Calculated properties

HBr-adsorbed Cu$_{2}$O(111) (surface density 7.3 HBr nm⁻², no preadsorbed species), 1.24 nm² cell
functional: r2SCAN+rVV10
remark: a rebuilt layer, which a real surface needn't reach; from a provisional projection
mean ICOHP of the intact back bonds to Cu, O before the modification (surface Cu bonded to 1 Br of the added atoms): -1.36 eV
mean ICOHP of the intact back bonds to Cu, O after the modification (surface Cu bonded to 1 Br of the added atoms): -1.19 eV